Calculated properties

1. gas-phase reaction Sc(tBu)3 → ScH(tBu)2 + Me2C=CH2: ωB97M-V//PBE0-D3(BJ) (remark: not checked against measurements) ΔH_298K for the reaction 87.5 kJ/mol, ΔG (298 K, 1 bar) 29 kJ/mol, ΔG (500 K, 1 bar) -12 kJ/mol, ΔG (700 K, 1 bar) -53 kJ/mol
2. NbC in Fm-3m, Mo migration by the vacancy mechanism, on Nb's site, paired with a vacancy of Nb, rich limits set by the pure elements or spontaneous vacancies, ignoring other compounds: r²SCAN (remark: this method missed its lab check; diffusion in real samples may be far faster) E_a for diffusion, equilibrium c_v, Nb-rich 7.50 eV, E_a for diffusion, equilibrium c_v, C-rich 7.43 eV
3. EtSH adsorbed on a free monolayer of WS2, coverage 0.72 per nm², intact: ωB97M-V//r2SCAN+rVV10 (remark: not checked against measurements) binding energy to the surface (negative if bound) -0.39 eV
4. gas-phase reaction Os(CO)3 → Os(CO)2 + CO: CCSD(T)//PBE0-D3(BJ) (remark: spin-orbit coupling is treated only roughly; a ground state's spin is unsure) BDE_298 203.4 kJ/mol
5. regular Si–Si pair bond in the near-interface region of Si4O5N2 on Si(001), 0.1 Å into the amorphous Si4O5N2 from interface 2, total charge 0, reaction: Si-Si + H2 → Si-H + H-Si: HISS (remark: one path at one site in one model; not checked against measurements) E_FS − E_IS 1.09 eV
6. amorphous Zr2Al2O7, one H2O molecule, at one cell's lowest site, centred 1.93 Å from the nearest atom of the undisturbed glass, closest contact H to O 1.76 Å, at rest: r2SCAN+rVV10 (remark: a learned potential made the glass; for the intact gas, which may also react with the glass) net charge of the molecule from Bader analysis -0.04 e, largest bond distance within the molecule 1.005 Å, maximum displacement d_max of any glass atom 0.55 Å, energy cost of deforming the glass 0.84 eV
7. bare (010) face of alpha-phase MoO3, ligand transfer O* + COF2 → O-COF* + F*, which hands F to a top Mo atom (originally bonded to 6 O), A = 1.29 nm² per surface cell: r2SCAN+rVV10 (remark: the slab may be too thin) difference in zero-point energy between the transition state and the adsorbed state (TS minus adsorbed) -0.03 eV, zero-point contribution to the energy of the transition state above the separated reactants -0.01 eV, zero-point correction to the adsorption energy before reaction 0.03 eV, zero-point correction to ΔE_r, infinitely separated reactants to product 0.04 eV
8. Hf(NH3)F4/HfN(100) with mixed Hf/N termination: RPBE//rev-vdW-DF2 (remark: the same calculation in rev-vdW-DF2 missed its lab check; the program warned about an electronic state) ΔE_form (ref. Hf(s), HF(g), NH3(g), H2(g)) -9.18 eV
9. quartz (silicon dioxide) in P3_221, C–O complex (C_Si–O_i), charge-state-specific ground-state geometry: r²SCAN (remark: not checked against measurements) V_rel (q = 0) -5.0 Å^3, dE_f/dε for biaxial strain in the (001) plane, tension positive, q = 0 39 meV/%, strain derivative of the defect formation energy for uniaxial stress along [100] (tensile strain positive), charge state 0, minimum over defect orientations -24 meV/%, dE_f/dε for uniaxial stress ∥ [100] (ε > 0 in tension, q = 0, max. over orientations) 53 meV/%
10. diamond (carbon), substitutional Ga (Ga_C), defect charge -1, concentration 1e20 cm⁻³, carrier-phonon scattering not included: r2SCAN + T-matrix and Boltzmann transport (remark: this method missed its lab check on dopants that give free carriers) mean rate of pure mass-difference scattering of phonons by defects at 4 THz 1.3 ns⁻¹, mean rate of pure mass-difference scattering of phonons by defects at 6 THz 11 ns⁻¹, mean rate of pure mass-difference scattering of phonons by defects at 8 THz 100 ns⁻¹, mean rate of pure mass-difference scattering of phonons by defects at 12 THz 260 ns⁻¹, mean rate of pure mass-difference scattering of phonons by defects at 16 THz 76 ns⁻¹, mean rate of pure mass-difference scattering of phonons by defects at 24 THz 75 ns⁻¹
11. reaction Ti(CH3NCH2)(N(CH3)2)3* → Ti(N(CH3)2)3* + CH3NCH2* on Al-terminated γ-TiAl(110): r2SCAN+rVV10//rev-vdW-DF2 (remark: the same calculation in rev-vdW-DF2 missed its lab check; the energy of spin polarization is rev-vdW-DF2's; a lower path, on which other bonds change too, may exist; the slab's lower magnetic state isn't used) activation energy (E_a) relative to the adsorbed reactant state 0.74 eV
12. clean β-Si3N4(0001) surface, surface N atom (bonded to H and 2 Si; 0.3 Å below the adsorbate-free surface's top heavy atom) beside reacted MeOH (split into CH3O (on Si) and H (on N)), surface concentration Γ = 0.67 nm⁻²: HSE06 ΔSCF on r2SCAN+rVV10 geometries (remark: its lab check passed, but had no case like this; the surface is metastable, as it has a lower form; other products may be lower) E_B(N 1s) (adsorbate-free surface E_vac = 0, calibrated to one experimental line) 403.42 eV, N 1s binding energy shift relative to the substrate peak 0.76 eV